According to r2SCAN+rVV10 shifted to the HSE06 gap, CdTlBr<sub>2</sub>F [P2<sub>1</sub>/m] has a 589 nm refractive index along an indicatrix axis inclined at 18° to a of 2.01, a principal index of refraction at λ = 589 nm with vibration direction 13° from c of 2.06 and a refractive index along the b axis at 589 nm of 2.06.

At the r2SCAN shifted to the HSE06 gap level, RbSc5S8 [C2/m] shows a principal index of refraction at λ = 589 nm with vibration direction 18° from c of 2.55, a 589 nm refractive index along an indicatrix axis inclined at 32° to a of 2.64 and a refractive index along the b axis at 589 nm of 2.71.

At the r2SCAN+rVV10 shifted to the HSE06 gap level, tetragonal rubidium hexaiodotellurate(IV) shows an ordinary-ray index of refraction at a wavelength of 589 nm of 3.19 and an index of refraction for c-polarized light (589 nm) of 3.01.

At the r2SCAN shifted to the HSE06 gap level, MgSr<sub>4</sub>Si<sub>2</sub>N<sub>6</sub> [Fddd] shows a real part of the refractive index for E ∥ a at 589 nm of 2.21, a refractive index along the b axis at 589 nm of 2.22 and an index of refraction for c-polarized light (589 nm) of 2.24.

According to r2SCAN shifted to the HSE06 gap, BaSrPtO3 [C2/m] has an index of refraction for c-polarized light (589 nm) of 2.29, a refractive index n at 589 nm for polarisation normal to (100) of 2.39 and a refractive index along the b axis at 589 nm of 2.55.

According to r2SCAN shifted to the HSE06 gap, PuBa<sub>2</sub>PoO<sub>6</sub> [C2/m] has a refractive index along the b axis at 589 nm of 2.20, a principal index of refraction at λ = 589 nm with vibration direction 10° from c of 2.23 and a 589 nm refractive index along an indicatrix axis inclined at 46° to a of 2.29.

According to r2SCAN shifted to the HSE06 gap, Al2CrS4 [P-1] has a refractive index at 589 nm for light polarized at 31° to b of 2.48, a 589 nm refractive index along an indicatrix axis inclined at 42° to a of 2.57 and a principal index of refraction at λ = 589 nm with vibration direction 39° from c of 2.70.

According to r2SCAN+rVV10 shifted to the HSE06 gap, Y<sub>3</sub>CeRb<sub>3</sub>Se<sub>8</sub> [R-3m] has an ordinary-ray index of refraction at a wavelength of 589 nm of 2.60 and an index of refraction for c-polarized light (589 nm) of 2.25.

According to r2SCAN shifted to the HSE06 gap with spin–orbit coupling, Ra<sub>2</sub>TeF<sub>2</sub> [I4/mmm] has an ordinary-ray index of refraction at a wavelength of 589 nm of 2.19 and an index of refraction for c-polarized light (589 nm) of 2.09.

According to r2SCAN shifted to the HSE06 gap with spin–orbit coupling, AgBiSe<sub>2</sub>O<sub>8</sub> [I-4] has an ordinary-ray index of refraction at a wavelength of 589 nm of 2.20 and an index of refraction for c-polarized light (589 nm) of 2.19.

According to r2SCAN+rVV10 shifted to the HSE06 gap, C<sub>11</sub>H<sub>9</sub>BrN<sub>2</sub>O<sub>2</sub> [P-1] has a refractive index at 589 nm for light polarized at 45° to b of 1.53, a 589 nm refractive index along an indicatrix axis inclined at 38° to a of 2.00 and a principal index of refraction at λ = 589 nm with vibration direction 32° from c of 2.17.

According to r2SCAN shifted to the HSE06 gap, PdAg<sub>2</sub>P<sub>2</sub>O<sub>7</sub> [C2/c] has an index of refraction for c-polarized light (589 nm) of 1.87, a refractive index along the b axis at 589 nm of 1.91 and a refractive index n at 589 nm for polarisation normal to (100) of 1.94.

At the r2SCAN+rVV10 shifted to the HSE06 gap level, Bi<sub>3</sub>Ca<sub>2</sub>Ba<sub>2</sub> [C2/m] shows a refractive index along the b axis at 589 nm of 3.70, a principal index of refraction at λ = 589 nm with vibration direction 58° from c of 3.86 and a 589 nm refractive index along an indicatrix axis inclined at 20° to a of 3.97.

At the r2SCAN+rVV10 shifted to the HSE06 gap level, C<sub>15</sub>H<sub>11</sub>F<sub>2</sub>NO [P-1] shows a refractive index at 589 nm for light polarized at 28° to b of 1.71, a 589 nm refractive index along an indicatrix axis inclined at 40° to a of 1.86 and a principal index of refraction at λ = 589 nm with vibration direction 43° from c of 2.00.

According to r2SCAN+rVV10 shifted to the HSE06 gap, FrCu2Cl3 [Cmcm] has a real part of the refractive index for E ∥ a at 589 nm of 1.86, a refractive index along the b axis at 589 nm of 1.85 and an index of refraction for c-polarized light (589 nm) of 1.88.

At the r2SCAN+rVV10 shifted to the HSE06 gap level, C8H10O4 [P-1] shows a principal index of refraction at λ = 589 nm with vibration direction 23° from c of 1.50, a refractive index at 589 nm for light polarized at 23° to b of 1.70 and a 589 nm refractive index along an indicatrix axis inclined at 35° to a of 2.37.

According to r2SCAN shifted to the HSE06 gap, Na<sub>3</sub>B<sub>7</sub>O<sub>12</sub> [P-1] has a principal index of refraction at λ = 589 nm with vibration direction 34° from c of 1.51, a 589 nm refractive index along an indicatrix axis inclined at 43° to a of 1.53 and a refractive index at 589 nm for light polarized at 43° to b of 1.55.

According to r2SCAN+rVV10 shifted to the HSE06 gap, NbOIBr<sub>2</sub> [C2] has a refractive index along the b axis at 589 nm of 2.72, a refractive index at 589 nm nearly normal to the bc plane of 2.72 and a principal index of refraction at λ = 589 nm with vibration direction 8° from c of 3.36.

According to r2SCAN+rVV10 shifted to the HSE06 gap, TmGdRb<sub>2</sub>S<sub>4</sub> [P-3m1] has an ordinary-ray index of refraction at a wavelength of 589 nm of 2.30 and an index of refraction for c-polarized light (589 nm) of 2.19.

At the r2SCAN shifted to the HSE06 gap level, Bi<sub>4</sub>FrF<sub>13</sub> [I-4] shows an ordinary-ray index of refraction at a wavelength of 589 nm of 1.76 and an index of refraction for c-polarized light (589 nm) of 1.75.

At the r2SCAN shifted to the HSE06 gap level, lithium yttrium double tungstate (LiYW<sub>2</sub>O<sub>8</sub>) [P2/c] shows a refractive index along the b axis at 589 nm of 2.07, a refractive index at 589 nm nearly normal to the bc plane of 2.11 and a principal index of refraction at λ = 589 nm with vibration direction 8° from c of 2.18.

At the r2SCAN+U shifted to the HSE06 gap level, MgCo<sub>2</sub>P<sub>2</sub>O<sub>8</sub>F<sub>2</sub> [P-1] shows a principal index of refraction at λ = 589 nm with vibration direction 60° from c of 1.83, a refractive index at 589 nm for light polarized at 34° to b of 2.21 and a principal index of refraction at λ = 589 nm with vibration direction 30° from c of 2.35.

At the r2SCAN+U shifted to the HSE06 gap level, CoMn2O4 [I41/amd] shows an ordinary-ray index of refraction at a wavelength of 589 nm of 2.40 and an index of refraction for c-polarized light (589 nm) of 2.08.

According to r2SCAN shifted to the HSE06 gap, VO2F [Cc] has a 589 nm refractive index along an indicatrix axis inclined at 25° to a of 2.21, a refractive index along the b axis at 589 nm of 2.22 and a principal index of refraction at λ = 589 nm with vibration direction 25° from c of 2.38.

At the r2SCAN+rVV10 shifted to the HSE06 gap level, bismuth selenide chloride (BiSeCl) [Pnma] shows a real part of the refractive index for E ∥ a at 589 nm of 3.12, a refractive index along the b axis at 589 nm of 3.43 and an index of refraction for c-polarized light (589 nm) of 3.14.

At the r2SCAN+rVV10 shifted to the HSE06 gap level, BiCa<sub>2</sub>Rb<sub>2</sub>As [P4mm] shows an ordinary-ray index of refraction at a wavelength of 589 nm of 2.98 and an index of refraction for c-polarized light (589 nm) of 3.08.

At the r2SCAN+rVV10 shifted to the HSE06 gap level, Na2Sm2PaS6 [C2/m] shows a refractive index along c* at a wavelength of 589 nm of 2.13, a real part of the refractive index for E ∥ a at 589 nm of 2.55 and a refractive index along the b axis at 589 nm of 2.58.

At the r2SCAN shifted to the HSE06 gap level, Hg2OCl [C2/c] shows a 589 nm refractive index along an indicatrix axis inclined at 15° to a of 2.39, a refractive index along the b axis at 589 nm of 2.71 and a principal index of refraction at λ = 589 nm with vibration direction 31° from c of 2.72. As measured, it has a refractive index of 2.64 (terlinguaite, at 589 nm, biaxial crystal).

According to r2SCAN+rVV10 shifted to the HSE06 gap, Ba3Si2As4 [C2/c] has a 589 nm refractive index along an indicatrix axis inclined at 11° to a of 3.44, a refractive index along the b axis at 589 nm of 3.52 and a principal index of refraction at λ = 589 nm with vibration direction 44° from c of 3.58.

According to r2SCAN shifted to the HSE06 gap, Na3PaU2N6 [C2/m] has a refractive index along c* at a wavelength of 589 nm of 2.14, a real part of the refractive index for E ∥ a at 589 nm of 2.60 and a refractive index along the b axis at 589 nm of 2.60.

At the r2SCAN+rVV10 shifted to the HSE06 gap level, SnZnBa<sub>2</sub>S<sub>5</sub> [Cmc2<sub>1</sub>] shows a real part of the refractive index for E ∥ a at 589 nm of 2.63, a refractive index along the b axis at 589 nm of 2.59 and an index of refraction for c-polarized light (589 nm) of 2.51.

At the r2SCAN shifted to the HSE06 gap level, CsPaH2F8 [P-3] shows an ordinary-ray index of refraction at a wavelength of 589 nm of 1.45 and an index of refraction for c-polarized light (589 nm) of 1.49.